Computed values

When orthorhombic B4 Ti2 V1 in #71 is calculated with r2SCAN meta-GGA, the number of electrons in occupied 3d states per Ti atom is 2.9, the band center ε_3d − E_F of occupied Ti states is -1.94 eV, the number of electrons in occupied 3d states per V atom is 3.8, the band center ε_3d − E_F of occupied V states is -2.69 eV, the number of electrons in occupied 2p states per B atom is 2.6 and the band center ε_2p − E_F of occupied B states is -4.56 eV.

We ran r2SCAN meta-GGA on monoclinic Ag8 Al3 Sr3 in #12 and found that its number of electrons in occupied 4d states per Ag atom is 9.8, its band center ε_4d − E_F of occupied Ag states is -5.15 eV, its number of electrons in occupied 3p states per Al atom is 2.8 and its band center ε_3p − E_F of occupied Al states is -2.43 eV.

We ran r2SCAN meta-GGA on tetragonal Mn5 Ti4 Zr1 in #123 and found that its number of electrons in occupied 4d states per Zr atom is 3.3, its band center ε_4d − E_F of occupied Zr states is -1.85 eV, its number of electrons in occupied 3d states per Ti atom is 3.0, its band center ε_3d − E_F of occupied Ti states is -1.70 eV, its number of electrons in occupied 3d states per Mn atom is 5.8 and its band center ε_3d − E_F of occupied Mn states is -2.18 eV.

When AmAtF in P4/nmm is calculated with r²SCAN+rVV10, the number of electrons in occupied 6d states per Am atom is 1.0, the occupied Am 6d band center relative to the valence band maximum is -5.17 eV, the number of electrons in occupied 5f states per Am atom is 7.0, the occupied Am 5f band center relative to the valence band maximum is -0.13 eV, the number of electrons in occupied 6p states per At atom is 5.1 and the occupied At 6p band center relative to the valence band maximum is -3.75 eV.

When tetragonal Ba2 Ge1 O1 Sr1 in #123 is calculated with r²SCAN+rVV10, the number of electrons in occupied 5p states per Ba atom is 5.9, the band center ε_5p − E_F of occupied Ba states is -14.02 eV, the number of electrons in occupied 4s states per Ge atom is 1.7, the band center ε_4s − E_F of occupied Ge states is -7.31 eV, the number of electrons in occupied 4p states per Ge atom is 4.2 and the band center ε_4p − E_F of occupied Ge states is -1.17 eV.

We ran r²SCAN+U on triclinic O4 V1 W1 in #2 and found that its number of electrons in occupied 3d states per V atom is 3.1, its occupied V 3d band center relative to the valence band maximum is -2.36 eV, its number of electrons in occupied 5d states per W atom is 3.2, its occupied W 5d band center relative to the valence band maximum is -5.13 eV, its number of electrons in occupied 2p states per O atom is 4.9 and its occupied O 2p band center relative to the valence band maximum is -4.70 eV.

When LaPtZn4 in Pmma is calculated with r2SCAN meta-GGA, the number of electrons in occupied 5d states per La atom is 2.8, the band center ε_5d − E_F of occupied La states is -2.08 eV, the number of electrons in occupied 4f states per La atom is 0.2, the band center ε_4f − E_F of occupied La states is -1.56 eV, the number of electrons in occupied 5d states per Pt atom is 9.2 and the band center ε_5d − E_F of occupied Pt states is -3.70 eV.

When Ti7Br16 in P21/c is calculated with r²SCAN+U+rVV10, the number of electrons in occupied 3d states per Ti atom is 2.6, the occupied Ti 3d band center relative to the valence band maximum is -1.85 eV, the number of electrons in occupied 4p states per Br atom is 5.4 and the occupied Br 4p band center relative to the valence band maximum is -3.83 eV.

We ran r2SCAN meta-GGA on TlY2PuO8 in Cmmm and found that its number of electrons in occupied 6s states per Tl atom is 0.8, its occupied Tl 6s band center relative to the valence band maximum is -5.02 eV, its number of electrons in occupied 6p states per Tl atom is 0.6, its occupied Tl 6p band center relative to the valence band maximum is -2.85 eV, its number of electrons in occupied 4d states per Y atom is 1.1 and its occupied Y 4d band center relative to the valence band maximum is -2.53 eV.

We ran r²SCAN+rVV10 on monoclinic Fe1 Nb1 Te2 in #14 and found that its number of electrons in occupied 5p states per Te atom is 4.3 and its band center ε_5p − E_F of occupied Te states is -3.49 eV.

When tetragonal As1 Ba2 in #139 is calculated with r²SCAN+rVV10, the number of electrons in occupied 5p states per Ba atom is 6.0, the band center ε_5p − E_F of occupied Ba states is -14.54 eV, the number of electrons in occupied 4s states per As atom is 1.8, the band center ε_4s − E_F of occupied As states is -10.14 eV, the number of electrons in occupied 4p states per As atom is 4.9 and the band center ε_4p − E_F of occupied As states is -2.21 eV.

When monoclinic Br7 Na3 Ru1 in #8 is calculated with r²SCAN+rVV10, the number of electrons in occupied 4d states per Ru atom is 6.5, the occupied Ru 4d band center relative to the valence band maximum is -3.15 eV, the number of electrons in occupied 4p states per Br atom is 5.4 and the occupied Br 4p band center relative to the valence band maximum is -2.06 eV.